First-principles data

Ir(111) surface with a (2×2) overlayer of O in fcc hollows at 0.25 ML coverage, band of the C-C stretch of CH bonded to two C and Ru (mixed with the bend of CH bonded to two C and Ru; C-C stretch of CH2 bonded to two C; the highest in wavenumber of 4 such; one mode per cell) at the reacting site after the step Ru(EtCp)2 → C14H17Ru* + H* (Ru(EtCp)2 dissociates at a C-H bond of an ethyl's CH3), simulation cell of 1.0 nm² | rev-vdW-DF2 (remark: not checked against measurements; the product may have lower forms) | out-of-plane IR intensity per cell 0.4 km/mol
OH-terminated α-cristobalite SiO2(101) with 4.9 single Si-OH groups per nm², band of the O-H stretch of weakly hydrogen-bonded OH bonded to Si (2 modes per cell) at the reacting site before the step O-SiMe3* + [AlMe2(OiPr)]2 → O-Al2Me3(OiPr)2* + SiMe4 (earlier: SiMe3(NMe2) binds at O-H and loses NMe2 as HNMe2), simulation cell of 1.6 nm² | DFT-PBEsol (remark: not checked against measurements; rough, from few k-points) | absolute IR intensity A per cell (E ∥ surface, both directions summed) 990 km/mol
hydroxylated α-Al2O3(0001) surface with 15.3 bridging OH groups per nm², band of the bend of OH bonded to two Al (the highest in wavenumber of 4 such; one mode per cell) at the reacting site after the step O-SiMe3* + AlMe3 → O-AlMe2* + SiMe4 (earlier: SiMe3(NMe2) binds at O-H and loses NMe2 as HNMe2), simulation cell of 1.4 nm² | r²SCAN+rVV10 (remark: not checked against measurements; the product may have lower forms) | out-of-plane IR intensity per cell 4.5 km/mol
β-Si3N4(0001) with 6.0 NH2/nm² and 6.0 NH/nm², band of the Hf-N stretch of NH2 bonded to Hf (the lower in wavenumber of 2 such; one mode per cell) at the reacting site after the step N-HfCl2(NH2)* + NH3 → N-HfCl(NH2)2* + HCl (earlier: HfCl4 binds at N-H and loses Cl as HCl, then NH3 replaces the grafted group's Cl with NH2, releasing HCl), simulation cell of 1.5 nm² | rev-vdW-DF2 (remark: not checked against measurements; the product may have lower forms; less sure, as it couples to atoms that were held) | out-of-plane IR intensity per cell 7.5 km/mol
H-terminated Si(100)-(2×1) (one H per dimer atom), band of the O-C stretch of CH3 bonded to O (mixed with the rock of CH3 bonded to O; one mode per cell) at the reacting site after the step Si-H* + Hf(MeCp)2Me(OMe) → Si-Hf(MeCp)2(OMe)* + CH4, simulation cell of 1.2 nm² | rev-vdW-DF2 (remark: not checked against measurements; the product may have lower forms) | out-of-plane IR intensity per cell 3.3 km/mol
clean Mo(110) surface, band of the symmetric C-H stretch of CH3 bonded to Al (one mode per cell) at the reacting site after the step AlMe3 → AlMe2* + Me*, simulation cell of 1.1 nm² | DFT-PBEsol (remark: not checked against measurements; the product may have lower forms) | out-of-plane IR intensity per cell 5.4 km/mol
hydroxylated monoclinic HfO2(-111), with 2.3 terminal OH and 2.3 bridging OH per nm², band of the torsion of OH bonded to Hf (one mode per cell) at the reacting site before the step O-H* + Ru(EtCp)(dmpd) → O-Ru(EtCp)* + Hdmpd (dmpd = 2,4-dimethylpentadienyl), 1.3 nm² cell | DFT-PBEsol (remark: not checked against measurements) | out-of-plane IR intensity per cell 38 km/mol
a-InGaZnO4 (6.9 OH/nm²), band of the torsion of OH bonded to Ga (one mode per cell) at the reacting site after the step O-H* + AlMe3 → O-AlMe2* + CH4, simulation cell of 1.2 nm² | DFT-PBEsol (remark: not checked against measurements; one small patch, and a learned potential made the glass; the product may have lower forms; rough, from few k-points) | absolute IR intensity A per cell (E ∥ surface, both directions summed) 30 km/mol
H-terminated Ge(100)-(2×1) (one H per dimer atom), band of the wag of CH2 bonded to C and N (mixed with the umbrella of CH3 bonded to C; one mode per cell) at the reacting site after the step Ge-H* + Hf(NEtMe)4 → Ge-NEtMe* + HfH(NEtMe)3, simulation cell of 1.3 nm² | DFT-PBEsol (remark: not checked against measurements; the product may have lower forms; rough, from few k-points) | absolute IR intensity A per cell (E ∥ surface, both directions summed) 3.4 km/mol
4H-SiC(0001), with one OH on each top Si atom, band of the symmetric N-C stretch of CH3 bonded to N (3 modes per cell) at the reacting site after the step O-H* + Hf(NMe2)4 → O-Hf(NMe2)3* + HNMe2, 1.0 nm² cell | rev-vdW-DF2 (remark: not checked against measurements; an idealized termination; the product may have lower forms) | out-of-plane IR intensity per cell 99 km/mol
bare Ru(0001), band of the bend of CH bonded to two C and Ru (the 7th highest in wavenumber of 7 such; one mode per cell) at the reacting site after the step C5H5* → C5H4* + H* (earlier: Cp is adsorbed alone), 1.0 nm² cell | DFT-PBEsol (remark: not checked against measurements; the product may have lower forms) | out-of-plane IR intensity per cell 0.0 km/mol
AlN(10-10) fully covered with Al–OH and N–H groups (one adsorbate per top-layer Al or N), band of the bend of OH bonded to Al and Hf (the higher in wavenumber of 2 such; one mode per cell) at the reacting site after the step O-H* + Hf(NMe2)4 → O-Hf(NMe2)3* + HNMe2, simulation cell of 0.9 nm² | DFT-PBEsol (remark: not checked against measurements; the product may have lower forms) | out-of-plane IR intensity per cell 25 km/mol
clean Al(111) surface, band of the C-O stretch of CO bonded to Ru (the lower in wavenumber of 2 such; one mode per cell) at the reacting site after the step Ru(dmbd)(CO)3 → Ru(dmbd)(CO)2* + CO* (dmbd = 2,3-dimethylbutadiene), simulation cell of 1.1 nm² | r²SCAN+rVV10 (remark: not checked against measurements; the product may have lower forms) | out-of-plane IR intensity per cell 0.6 km/mol
bare Cu(100), band of the rock of CH3 bonded to N (the 2nd highest in wavenumber of 4 such; one mode per cell) at the reacting site after the step SiMe3(NMe2) → SiMe3* + NMe2*, 1.0 nm² cell | rev-vdW-DF2 (remark: not checked against measurements; the product may have lower forms) | out-of-plane IR intensity per cell 0.0 km/mol
clean Rh(111) surface, band of the C-C stretch of CH bonded to two C and Co (the lower in wavenumber of 2 such; one mode per cell) at the reacting site after the step CoCp(CO)2 → Co(C5H5)(CO)* + CO*, simulation cell of 1.0 nm² | rev-vdW-DF2 (remark: not checked against measurements; the product may have lower forms) | out-of-plane IR intensity per cell 0.5 km/mol